First-principles data

a-In-Zn-O (cation ratio In:Zn = 2:1), O atom (bonded to 1 In and 3 Zn; to 2 In and 2 Zn without the defect; 2.82 Å from the defect) at an O vacancy (charge 0; the missing O was bonded to 1 In and 2 Zn; nearest metals Zn at 1.7 Å, In at 1.8 Å, Zn at 2.4 Å, In at 3.5 Å and In at 3.5 Å); r²SCAN (remark: such values missed their lab check; a learned potential made the glass; includes a lasting rearrangement of the glass); quadrupole coupling C_Q of ¹⁷O 3.40 MHz; field-gradient asymmetry η 0.87
a-In-Zn-O (cation ratio In:Zn = 5:1), O atom (bonded to 4 In; to 3 In without the defect; 3.94 Å from the defect) at an O vacancy (charge +2; the missing O was bonded to 4 In; nearest metals In at 2.1 Å, In at 2.4 Å, In at 2.6 Å, In at 3.1 Å and In at 3.1 Å); HSE06 on r2SCAN geometries (remark: such values missed their lab check; a learned potential made the glass); quadrupole coupling C_Q of ¹⁷O -2.45 MHz
a-In-Zn-O (cation ratio In:Zn = 1:5), O atom (bonded to 2 In and 2 Zn; 3.61 Å from the defect) at an O vacancy holding one H (charge -1; as H on metal; the missing O was bonded to 2 In and 1 Zn; nearest metals In at 1.7 Å, Zn at 1.8 Å, In at 2.6 Å, Zn at 2.8 Å and In at 3.0 Å); LAK on r2SCAN geometries (remark: such values missed their lab check; a learned potential made the glass; it may ionize in a larger cell; metals trap two of the electrons, and in HSE06 such forms are almost never as stable as charge +1; the sign means little, as η is near 1); quadrupole coupling C_Q of ¹⁷O -3.20 MHz
a-Ga-Zn-O (cation ratio Ga:Zn = 2:1), O atom (bonded to 3 Ga; 3.18 Å from the defect) at an O vacancy (charge 0; the missing O was bonded to 2 Ga and 1 Zn; nearest metals Ga at 1.5 Å, Ga at 1.5 Å, Zn at 2.3 Å, Ga at 2.9 Å and Ga at 3.3 Å); HSE06 on r2SCAN geometries (remark: such values missed their lab check; a learned potential made the glass); quadrupole coupling C_Q of ¹⁷O 5.09 MHz
a-In-Zn-O (cation ratio In:Zn = 1:3), O atom (bonded to 1 In and 2 Zn; to 1 In and 3 Zn without the defect; 2.97 Å from the defect) at interstitial H (charge -1; as H on metal; nearest metals Zn at 1.6 Å, Zn at 1.7 Å, Zn at 2.0 Å, Zn at 2.6 Å and Zn at 3.4 Å); LAK on r2SCAN geometries (remark: such values missed their lab check; a learned potential made the glass; usually not the lowest form at this charge; the sign means little, as η is near 1); quadrupole coupling C_Q of ¹⁷O -2.31 MHz
amorphous In-Ga-Zn oxide (In:Ga:Zn = 2:1:3), O atom (bonded to 1 In, 1 Ga and 2 Zn; 2.64 Å from the defect) at an O vacancy with two H 3.6 and 3.9 Å away (charge +2; as one H on metal and a hydroxyl; the missing O was bonded to 1 In and 3 Zn; the metals nearest to the vacant site are Zn at 1.7 Å, Zn at 2.2 Å, Zn at 2.2 Å, In at 2.5 Å and Zn at 3.0 Å); HSE06 on r2SCAN geometries (remark: such values missed their lab check; a learned potential made the glass); quadrupole coupling C_Q of ¹⁷O 3.41 MHz
In-Ga-Zn oxide (amorphous, 3:1:1 metal atomic ratio), O atom (bonded to 2 In, 1 Ga and 1 Zn; 3.16 Å from the defect) at an O vacancy (charge +2; the missing O was bonded to 2 In and 2 Zn; nearest metals Zn at 2.2 Å, In at 2.5 Å, Zn at 2.6 Å, In at 2.7 Å and Zn at 3.6 Å); r²SCAN (remark: such values missed their lab check; a learned potential made the glass); quadrupole coupling C_Q of ¹⁷O 2.82 MHz; field-gradient asymmetry η 0.64
amorphous In-Ga-Zn oxide (In:Ga:Zn = 4:2:3), O atom (bonded to 3 In and 1 Zn; 2.58 Å from the defect) at an O vacancy holding one H (charge -1; as H on metal; the missing O was bonded to 1 In, 1 Ga and 2 Zn; nearest metals Zn at 1.6 Å, Ga at 1.7 Å, Zn at 2.0 Å, In at 2.6 Å and Zn at 3.2 Å); r²SCAN (remark: such values missed their lab check; a learned potential made the glass; it may ionize in a larger cell; metals trap two of the electrons, and in HSE06 such forms are almost never as stable as charge +1); quadrupole coupling C_Q of ¹⁷O -2.60 MHz; field-gradient asymmetry η 0.89
reduced-density amorphous InGaZnO₄ (ρ = 5.53 g cm⁻³), O atom (bonded to 2 In and 1 Ga; 2.59 Å from the defect) at interstitial H (charge +1; as a hydroxyl; nearest metals In at 2.5 Å, In at 2.6 Å, Ga at 2.9 Å, In at 3.2 Å and In at 3.5 Å); r²SCAN (remark: such values missed their lab check; a learned potential made the glass); quadrupole coupling C_Q of ¹⁷O 4.56 MHz; field-gradient asymmetry η 0.52
In-Ga-Zn oxide (amorphous, 1:2:1 metal atomic ratio), O atom (neighbours Zn at 1.86 Å (which has 4 O), Zn at 1.93 Å (4 O), In at 2.08 Å (4 O); 2.63 Å from the defect) at an O vacancy holding one H (charge -1; as H on metal; the missing O was bonded to 1 In, 1 Ga and 1 Zn; nearest metals Ga at 1.6 Å, Zn at 1.7 Å, In at 2.5 Å, Zn at 3.2 Å and Ga at 3.2 Å); LAK on r2SCAN geometries (remark: such values missed their lab check; a learned potential made the glass; metals trap two of the electrons, and in HSE06 such forms are almost never as stable as charge +1); quadrupole coupling C_Q of ¹⁷O 4.19 MHz; field-gradient asymmetry η 0.24
a-Ga-Zn-O (cation ratio Ga:Zn = 1:1), O atom (bonded to 1 Ga and 3 Zn at 1.82 to 2.11 Å), quenched sample no. 5, free of defects; HSE06 on r2SCAN geometries (remark: such values missed their lab check; a learned potential made the glass); quadrupole coupling C_Q of ¹⁷O -2.66 MHz
amorphous Ga-Zn oxide (Ga:Zn = 1:5), O atom (bonded to 1 Ga and 3 Zn at 1.89 to 2.01 Å), defect-free, quenched sample 5; HSE06 on r2SCAN geometries (remark: such values missed their lab check; a learned potential made the glass); quadrupole coupling C_Q of ¹⁷O 2.91 MHz
In-Ga-Zn oxide (amorphous, 10:1:1 metal atomic ratio), O atom (bonded to 3 In; 3.97 Å from the defect) at interstitial H (charge +1; as a hydroxyl; nearest metals In at 2.5 Å, In at 2.6 Å, In at 2.6 Å, In at 2.8 Å and In at 3.1 Å); r²SCAN (remark: such values missed their lab check; a learned potential made the glass; includes a lasting rearrangement of the glass); quadrupole coupling C_Q of ¹⁷O 5.11 MHz; field-gradient asymmetry η 0.38
In-Ga-Zn oxide (amorphous, 1:3:6 metal atomic ratio), O atom (bonded to 4 Zn; 2.89 Å from the defect) at an O vacancy holding one H (charge +1; as H on metal; the missing O was bonded to 1 In, 1 Ga and 2 Zn; nearest metals Zn at 1.9 Å, Zn at 2.0 Å, Ga at 2.4 Å, In at 2.4 Å and Zn at 2.9 Å); HSE06 on r2SCAN geometries (remark: such values missed their lab check; a learned potential made the glass); quadrupole coupling C_Q of ¹⁷O 1.76 MHz
In-Ga-Zn oxide (amorphous, 1:4:1 metal atomic ratio), O atom (bonded to 1 In and 2 Ga at 1.85 to 2.11 Å), quenched sample no. 3, free of defects; r²SCAN (remark: such values missed their lab check; a learned potential made the glass); quadrupole coupling C_Q of ¹⁷O 5.48 MHz; field-gradient asymmetry η 0.25
In-Ga-Zn oxide (amorphous, 3:2:1 metal atomic ratio), O atom (bonded to 3 In and 1 Ga; 2.99 Å from the defect) at interstitial H (charge -1; as a hydroxyl; nearest metals In at 2.6 Å, Zn at 2.6 Å, In at 2.7 Å, Ga at 2.8 Å and Ga at 3.0 Å); LAK on r2SCAN geometries (remark: such values missed their lab check; a learned potential made the glass; it may ionize in a larger cell; metals trap two of the electrons, and in HSE06 such forms are almost never as stable as charge +1); quadrupole coupling C_Q of ¹⁷O 2.38 MHz